Computed values

DFT (r2SCAN) run on Si₁₄CP₁₂H₄ in Cm (remark: without LO-TO splitting) finished: top zone-centre optical mode = 3154 cm-1
r²SCANh run on Bi₂BeO₄ in Fddd finished: ε_∞ = 5.71, frequency of the lowest Γ-point optical mode = -123 cm-1, wavenumber of the highest vibrational mode at the Brillouin zone center with TO–LO splitting = 853 cm-1
r²SCAN+rVV10 run on Zn₂HfSe₄ in I4̄ finished: ΔE_f = -0.94 eV per atom
r²SCAN+U+rVV10 run on NaTi₂Cl₉ in P6₃/m finished: modulus of rigidity = 9 GPa, E = 22 GPa